DFT results

- B4Sc (P4/mbm), (221) surface: r2SCAN adsorption energy of whole CH4 in r2SCAN -0.19 eV
- beta-O4SiSr2, (010) surface: r2SCAN adsorption energy of whole CH4 in r2SCAN -0.22 eV
- SrZn5 (Pnma), (101) surface: r2SCAN adsorption energy of whole CH4 in r2SCAN -0.20 eV
- Cu3Au-type MnPt3, (111) surface: r2SCAN adsorption energy of whole CH4 in r2SCAN -0.08 eV
- Cu2CdGeTe3S (Cm), (010) surface: r2SCAN adsorption energy of whole CH4 in r2SCAN -0.13 eV
- NbP (P-6m2), (10-10) surface: r2SCAN adsorption energy of whole CH4 in r2SCAN -0.27 eV
- IrMoTa2 (Fm-3m), (110) surface: r2SCAN adsorption energy of whole CH4 in r2SCAN -0.13 eV
- Ag2ZnSiTe3S (Cm), (010) surface: r2SCAN adsorption energy of whole CH4 in r2SCAN -0.11 eV
- AgCd2GaS4 (Pmn21), (110) surface: r2SCAN adsorption energy of whole CH4 in r2SCAN -0.14 eV
- OZn2Zr4 (C2/m), (31-1) surface: r2SCAN adsorption energy of whole CH4 in r2SCAN -0.23 eV
- SrCu4In2 (I4/mcm), (310) surface: r2SCAN adsorption energy of whole CH4 in r2SCAN -0.19 eV